First-principles data

When WSi5C6 (space group P2) is calculated with r2SCAN+SOC, the density of states within about 0.4 eV of the Fermi level is 0.372 states/eV per atom. We ran r2SCAN+SOC on a neutral Zr vacancy in Zr2C (space group P-3m1) (27-atom cell) and found that its density of states within about 0.4 eV of the Fermi level is 0.742 states/eV per atom. We ran DFT (PBEsol) on the neutral Ir vacancy (site 1 of 3) in Sr2Ir5Ge4 (space group Fmmm) (33-atom cell) and found that its density of states within about 0.4 eV of the Fermi level is 0.398 states/eV per atom. We ran hybrid DFT (HSE06) on CeNi9Si2 (space group I41/amd) and found that its density of states within about 0.4 eV of the Fermi level is 0.472 states/eV per atom. We ran HSE12s on BaMn3O6 (space group C2/m) (remark: not the ground state) and found that its density of states within about 0.4 eV of the Fermi level is 0.033 states/eV per atom, its spin polarisation near the Fermi level is 99.61 % and its largest spin moment on one atom is 3.502 μB. When a Nb substitutional on Ti in TiTaWAl (space group F-43m) (1 in 8) is calculated with BEEF-vdW (remark: doubtful), the density of states within about 0.4 eV of the Fermi level is 0.793 states/eV per atom. We ran r2SCAN+D3(BJ)+SOC on a neutral Si vacancy (next to 4 Mo, 2 Si and 4 Ta) in Ta2WMo2Si3 (space group C2/c) (32-atom cell) and found that its density of states within about 0.4 eV of the Fermi level is 0.511 states/eV per atom. We ran DFT (r2SCAN) on La4SnAsS2 (space group P2/m) and found that its density of states within about 0.4 eV of the Fermi level is 0.329 states/eV per atom. When a Li substitutional on Mo in MoAl5 (space group R-3c) (1 in 8) is calculated with r2SCAN+SOC, the density of states within about 0.4 eV of the Fermi level is 0.278 states/eV per atom. We ran MS0 on NiAuSn4 (space group P21/c) and found that its density of states within about 0.4 eV of the Fermi level is 0.413 states/eV per atom. We ran optPBE-vdW on a neutral interstitial H atom in TaWV2S8 (space group P-6m2) (36-atom cell) and found that its density of states within about 0.4 eV of the Fermi level is 0.415 states/eV per atom, its spin polarisation near the Fermi level is -19.62 %, its net spin moment of the cell is 4.117 μB and its largest spin moment on one atom is 0.854 μB. When Pt5S2Se3Te5 (space group P3m1) is calculated with HISS, the density of states within about 0.4 eV of the Fermi level is 0.206 states/eV per atom. When La3Pt4Zn4 (space group C2/m) is calculated with DFT (r2SCAN), the density of states within about 0.4 eV of the Fermi level is 0.496 states/eV per atom. We ran optB88-vdW on ScCu5 (space group P6/mmm) and found that its density of states within about 0.4 eV of the Fermi level is 0.593 states/eV per atom. We ran hybrid DFT (HSE06) on a Zn substitutional on Al in TaW6Al (space group P4/mmm) (1 in 4) and found that its density of states within about 0.4 eV of the Fermi level is 0.529 states/eV per atom. We ran DFT (PBEsol) on the neutral Sr vacancy in Sr2Ir4SnSb3 (space group P-4m2) (30-atom cell) and found that its density of states within about 0.4 eV of the Fermi level is 0.559 states/eV per atom.